Simulation summary

Q: What does LDA (Quantum ESPRESSO, on a learned potential's structure) give for the S-doped Cu Σ7(123) GB (interstitial positions 1 and 2 occupied)?
A: The grain boundary segregation energy per defect is -1.02 eV.

Task: estimate the PET-OMATPES (a learned potential) result for a Σ5(310) grain boundary in Co with B at interstitial site 1 and H at interstitial site 3.
Answer: grain boundary segregation energy per defect -1.29 eV, γ_GB -0.672 J m-2 and excess volume per unit area 0.347 Å

Q: What does PET-MAD (a learned potential) give for the Mo Σ13(510) GB with interstitial S at site 1 and substitutional S at the small-volume site?
A: The grain boundary segregation energy per defect is -2.13 eV and the excess volume per unit area is 1.01 Å.

Task: estimate the PET-MAD (a learned potential, grain ang: 15, relaxed ang: 11) result for a Σ13(320) GB in Rh with S_i (site 1) + Si_Rh (roomy site) + S_Rh (tight site).
Answer: grain boundary segregation energy per defect -1.33 eV, γ_GB -1.03 J m-2 and excess volume per unit area 1.97 Å

Task: estimate the r2SCAN result for a Σ9(221) grain boundary in Ir with H in hole 1 and H in hole 2 and H in hole 3.
Answer: grain boundary segregation energy per defect -0.722 eV and excess volume per unit area 0.584 Å

Q: What does PET-MAD (a learned potential) give for a Σ19(116) grain boundary in Cu, second form, with Si in hole 1 and Si in hole 2 and H in hole 3?
A: The grain boundary segregation energy per defect is 0.182 eV, the γ_GB is 1.04 J m-2 and the excess volume per unit area is 0.839 Å.

Q: What does PET-MAD (a learned potential) give for a Σ3(111) GB in W with F segregated to the large-volume substitutional site?
A: The grain boundary segregation energy per defect is -2.99 eV, the γ_GB is -0.384 J m-2 and the excess volume per unit area is 0.640 Å.

Task: estimate the PET-MAD (a learned potential) result for a Σ9(114) grain boundary in Cu with S at interstitial site 1, O at interstitial site 2 and O at the tight substitutional site.
Answer: grain boundary segregation energy per defect -0.186 eV, γ_GB 0.355 J m-2 and excess volume per unit area 1.46 Å

Q: What does PET-MAD (a learned potential) give for a Σ11(332) GB in Cu with interstitial P at site 1?
A: The grain boundary segregation energy per defect is -0.307 eV, the γ_GB is 0.605 J m-2 and the excess volume per unit area is 0.592 Å.

Task: estimate the PET-MAD (a learned potential) result for a (112̄4) boundary between ruthenium grains with interstitial boron impurities in cavities 1 and 2.
Answer: grain boundary segregation energy per defect -2.31 eV, γ_GB -0.593 J m-2 and excess volume per unit area 0.514 Å

Task: estimate the r2SCAN (our DFT code, on a learned potential's structure, mesh ang: 32) result for a (101̄3) ruthenium grain boundary (form 2) with both the spacious and the compressed lattice site vacant.
Answer: grain boundary segregation energy per defect -0.899 eV and γ_GB 3.95 J m-2

Task: estimate the PET-MAD (a learned potential) result for a (213̄0) boundary between ruthenium grains with interstitial oxygen impurities in cavities 1 and 2.
Answer: grain boundary segregation energy per defect -1.62 eV, γ_GB -0.194 J m-2 and excess volume per unit area 0.513 Å

Q: What does PET-MAD (a learned potential) give for Ir Σ11(113) GB + 2 H_i (sites 1, 2) + P_Ir (loose site) + Si_Ir (tight site) in a ×2 cell?
A: The grain boundary segregation energy per defect is -0.436 eV, the γ_GB is -0.685 J m-2 and the excess volume per unit area is 1.45 Å.

Task: estimate the PET-OMATPES (a learned potential) result for a Σ3(111) grain boundary in Co with substitutional N at the tight site (4-fold supercell).
Answer: grain boundary segregation energy per defect 1.11 eV, γ_GB 0.961 J m-2 and excess volume per unit area 0.542 Å

Task: estimate the PET-MAD (a learned potential) result for a Σ3(111) grain boundary in Mo with B in hole 1 and C in hole 3.
Answer: grain boundary segregation energy per defect -1.48 eV, γ_GB -0.953 J m-2 and excess volume per unit area 0.790 Å

Task: estimate the PET-MAD (a learned potential) result for a Σ5 twist (100) grain boundary in Cu, second form, with its tight atom taken out, in a 2-fold cell.
Answer: grain boundary segregation energy per defect -0.211 eV, γ_GB 1.29 J m-2 and excess volume per unit area 0.510 Å